Simulation summary

## C8H10N2O6 (space group P1), +2.4% uniaxial strain along [100], other dimensions held
r²SCAN+D3(BJ) results
elastic strain energy: 0.649 meV atom⁻¹
uniaxial stress (tension positive): 0.987 GPa